Crystal	Symmetry	System	Functional	Remark	Vertical emission energy if radiative (electron capture at charge +2) [eV]	Vertical photoionization energy (electron release from charge +1) [eV]
monoclinic HfO2	P21/c	N on O's site, on the O site with 3 Hf neighbours at a mean 2.08 Å, net spin 1 μB at charge +2 and 0 μB at charge +1, in a metastable form at charge +1	HISS	it has rearranged away from the named sites; one charge is never the lowest (negative U); such values missed their lab check	2.47	5.63